* CdCr2S4 (I41/amd), Au substituting for Cd, 1 in 4: GGA-PBE net spin moment of the cell 23 μB, largest spin moment on one atom 2.889 μB
* ordered Sn0.125Ge0.625Si0.25 (No. 156), Sb atom occupying a Sn lattice site, 1/4 substitution: GGA-PBE substitution energy 0.45 eV